| crystal | space group | system | theory | remark | magnetic moment [μB per atom] |
|---|---|---|---|---|---|
| V$_{2}$SSe$_{3}$ | P3m1 | +2% equibiaxial strain in (0001) | optB86b-vdW | - | 0.28 |
| Mn$_{3}$Fe$_{3}$Sn$_{2}$ | P-6m2 | - | LDA | - | 1.29 |
| IrCo$_{2}$Ni | P4/mmm | - | r2SCAN | not the ground state | 1.33 |
| Co$_{2}$InAsO$_{6}$ | R3 | - | PBE+U | - | 0.00 |